First-principles data

compound, system, functional, remark, result
solute O at a Σ = 3 (110) twist boundary in BCC Mo, solute concentration at the boundary of 1 atom/0.84 nm², DFT (r2SCAN), only its sign was checked against measurements, "Rice-Wang ΔW_sep per solute, most favorable free-surface site on either side of the fracture (< 0 embrittling) -2.61 eV; change in work of separation per unit area (solute at its most stable site on either fracture surface) -0.50 J/m2"
B-doped Σ9 (114)[11̄0] symmetric tilt grain boundary of fcc Ir, solute concentration at the boundary of 1 atom/1.25 nm², RPBE, only its sign in r2SCAN was checked against measurements; the parted cell's thin grains changed as it relaxed, "Rice-Wang ΔW_sep per solute, most favorable free-surface site on either side of the fracture (< 0 embrittling) -0.53 eV"
Cd at the Σ9 (221)[1-10] symmetric tilt grain boundary in fcc Al, one solute atom per 0.96 nm², DFT (PBEsol), only its sign in r2SCAN was checked against measurements, "Rice-Wang change in cleavage work per impurity atom (negative when embrittling), impurity left in place on cleavage -0.31 eV"
Ti segregated to the coincidence interface between Cu(001) and TiN(001), "one solute atom per 0.83 nm², with TiN strained 1.5% and 1.5% to fit a 13:9 surface-cell match at 33.7° rotation", DFT (r2SCAN), "this method missed its lab check; an idealized interface, with no sites tried inside the TiN", "Δ(2γ_int) per solute atom in the Rice-Wang model, solute on the TiN fracture surface (negative = embrittling) 3.24 eV; solute-induced change in the work of separation per unit area, with the solute left on the TiN fracture surface 0.62 J/m2"
Al at the Ir(111)/TaN(0001) coincidence interface with Ta-terminated WC-type TaN, "one solute atom per 1.02 nm², with TaN strained 2.7% and 2.7% to fit a 16:13 surface-cell match at 13.9° rotation", DFT (PBEsol), "the same calculation in r2SCAN missed its lab check; an idealized interface, with no sites tried inside the TaN; the conductor would break within itself first", "Rice-Wang change in cleavage work per impurity atom (negative when embrittling), impurity left on the Ir side of the cleaved interface -0.49 eV"
interstitial C at the coincidence interface of B20 CoSi(001) with Ti(0001), "one solute per 1.15 nm² of interface, lattice-matched at 6:15 surface cells with a 0° twist, mismatch strain of 3.4% and -0.5% taken up by Ti", DFT (PBEsol), "the same calculation in r2SCAN missed its lab check; an idealized interface, with no sites tried inside the Ti; the partner has distorted; the interface was relaxed in a higher electronic state; a lower, rearranged form isn't counted; the conductor would break within itself first", "Δ(2γ_int) per solute atom in the Rice-Wang model, solute on the CoSi fracture surface (negative = embrittling) 2.75 eV"
Mo segregant at the Σ11 (113)[11̄0] STGB in fcc Rh, solute concentration at the boundary of 1 atom/0.84 nm², DFT (r2SCAN), only its sign was checked against measurements, "Rice-Wang change in cleavage work per impurity atom (negative when embrittling), impurity left in place on cleavage 0.12 eV; ΔW_sep per unit area, no solute redistribution after cleavage 0.02 J/m2"
interstitial N at the coincidence interface of Al3Sc(111) with two sheets of graphene, "area per solute 0.87 nm², commensurate at 3:16 surface cells, twist angle of 30°, in-plane strains of 1.8% and 1.8% in the graphene", r2SCAN+rVV10, "the same calculation in r2SCAN missed its lab check; an idealized interface, with no sites tried inside the graphene", "segregation-induced change in the ideal work of separation per solute atom left on the graphene side (Rice-Wang, negative = embrittling) 5.56 eV; change in the work of separation per area (solute on the graphene fracture surface) 1.03 J/m²"
Σ3 (112)[11̄0] symmetric tilt CSL boundary in CsCl-type RuAl with Ru substituted by Ti, solute concentration at the boundary of 1 atom/0.87 nm², RPBE, not checked against measurements, "Rice-Wang ΔW_sep per solute, most favorable free-surface site on either side of the fracture (< 0 embrittling) -1.32 eV"
C substituting for Si at the Σ3 (112)[1-10] symmetric tilt grain boundary in fluorite CoSi2, one solute atom per 1.04 nm², DFT (r2SCAN), not checked against measurements; may not be fully relaxed; the fracture surfaces are metastable, "Rice-Wang ΔW_sep per solute, most favorable free-surface site on either side of the fracture (< 0 embrittling) -1.49 eV; change in work of separation per unit area (solute at its most stable site on either fracture surface) -0.23 J/m2; fracture-surface segregation energy, lowest over the sites of both surfaces, relative to substitutional solute in bulk CoSi₂ (negative = attractive) -2.36 eV"
"O in an interstitial site at the commensurate WSi₂(110)/TiN(111) interface, WSi₂ in its tetragonal form and TiN with N termination", "one solute atom per 0.71 nm², with TiN strained 1.2% and 0.4% to fit a 4:9 surface-cell match at 0.2° rotation", DFT (PBEsol), "the same calculation in r2SCAN missed its lab check; an idealized interface, with no sites tried inside the TiN", "Δ(2γ_int) per solute atom in the Rice-Wang model, solute on the TiN fracture surface (negative = embrittling) 2.67 eV"
interstitial H at the (111) twin boundary in MnP-type NiSi, one solute atom per 1.14 nm², DFT (PBEsol), not checked against measurements; the cut leaves faces that lie above the crystal's plain ones, "Rice-Wang ΔW_sep per solute, most favorable free-surface site on either side of the fracture (< 0 embrittling) -0.73 eV"
Cl substituting for Ni at the coincidence interface of NiAl(110) with Ta-terminated WC-type TaN(0001), "one solute atom per 1.51 nm², matched at 13:20 surface cells, rotated by 16.1°, TaN strained by 1.5% and -0.6%", RPBE, "the same calculation in r2SCAN missed its lab check; an idealized interface, with no sites tried inside the TaN; the conductor would break within itself first", "Δ(2γ_int) per solute atom in the Rice-Wang model, solute on the NiAl fracture surface (negative = embrittling) -3.13 eV"
Si replacing Al at the coincidence interface between Al₃Sc(111) and Ru(0001), "one solute per 0.87 nm² of interface, lattice-matched at 3:13 surface cells with a 16.1° twist, mismatch strain of 2.7% and 2.7% taken up by Ru", RPBE, "the same calculation in r2SCAN missed its lab check; an idealized interface, with no sites tried inside the Ru; the conductor would break within itself first", "Rice-Wang change in cleavage work per impurity atom (negative when embrittling), impurity left on the Ru side of the cleaved interface 0.10 eV"
Pd at the Cu(111)/Ru(0001) coincidence interface, "one solute per 0.72 nm² of interface, lattice-matched at 13:12 surface cells with a 16.1° twist, mismatch strain of -2.7% and -2.7% taken up by Ru", DFT (r2SCAN), "this method missed its lab check; an idealized interface, with no sites tried inside the Ru; the conductor would break within itself first", "Rice-Wang change in cleavage work per impurity atom (negative when embrittling), impurity left on the Ru side of the cleaved interface 0.65 eV; change in work of separation per unit area (solute on the Ru fracture surface) 0.14 J/m2"
interstitial O at the coincidence interface of NiAl(110) with Ru(0001), "one solute atom per 0.93 nm², matched at 8:15 surface cells, rotated by 30°, Ru strained by -0.2% and -2.2%", DFT (PBEsol), "the same calculation in r2SCAN missed its lab check; an idealized interface, with no sites tried inside the Ru; the conductor would break within itself first", "Rice-Wang change in cleavage work per impurity atom (negative when embrittling), impurity left on the Ru side of the cleaved interface -1.81 eV"